compound	space group	case	method	result
Cd2SSe	P4/mmm	at 6 GPa	PBEsol	density of states within about 0.2 eV of the Fermi level 0.116 states/eV per atom
bcc Ru	-	-	revPBE	density of states within about 0.2 eV of the Fermi level 2.086 states/eV per atom; mean Fermi velocity 3.516 10⁵ m/s
TiNbVN3	Imm2	+3% biaxial strain in the (100) plane	LDA	density of states within about 0.2 eV of the Fermi level 0.568 states/eV per atom; mean in-plane stress, positive in tension 17.79 GPa
NbW	Cmm2	-	PBEsol	density of states within about 0.2 eV of the Fermi level 0.649 states/eV per atom